With PBEsol (partly with r2SCAN force constants) + T-matrix and Boltzmann transport, we obtain for Sc on Ga's site in ZnInGaO4 (space group R3m) (ordered model, neutral, 1e20 defects/cm³, 300 K, relaxation-time approximation) (remark: the same calculation in r2SCAN missed its lab check; the real, disordered material conducts heat much less well) a phonon mean free path (below which 50% of the heat is carried) of 150 nm.